formula	symmetry	system	theory	remark	result
Cs7Fe4F15	P21/c	Al substituting for Fe (site 1 of 2), 1 in 8	PBE0	doubtful	calculated width of the largest electronic gap close to E_F 1.941 eV
monoclinic HNiOCl	Cm, No. 8	substitutional palladium on the nickel site, 1/9 substitution	BEEF-vdW	doubtful: it includes the strain energy of another functional's geometry	energy of substitution 1.38 eV
cubic PtGaGe	F-43m, No. 216	(110)-oriented surface, film 4.2 angstroms in thickness	optB86b-vdW	doubtful: it includes the strain energy of another functional's geometry	surface energy per unit area 1.12 J/m²
tetragonal La2Pd2Bi	P4/mbm, No. 127	neutral bismuth antisite on the lanthanum site, periodic cell with 30 atoms	TASK	-	average DOS within approximately ±0.4 eV of the Fermi level 0.473 states/eV per atom
rhombohedral In3GaPSb3	R3m, No. 160	substitutional silicon on the phosphorus site, 1/4 substitution	HSE	-	average DOS within approximately ±0.4 eV of the Fermi level 0.143 states/eV per atom
tetragonal BaPdZnSb2	P4/nmm, No. 129	(110)-oriented surface, film 4.8 angstroms in thickness	r²SCAN	doubtful: it includes the strain energy of another functional's geometry	surface energy per unit area 0.64 J/m²
tetragonal CuAl2Se4	I-42m, No. 121	(101)-oriented surface, film 4.8 angstroms in thickness	HSE	-	vacuum work function 6.40 eV
L12 PtCu3	-	substitutional iron on the copper site, 1/24 substitution	HISS	-	average DOS within approximately ±0.4 eV of the Fermi level 0.203 states/eV per atom; spin polarization around the Fermi energy -4.27 %; total spin magnetic moment of the cell 3.94 μB; largest local magnetic moment (spin contribution) 3.684 μB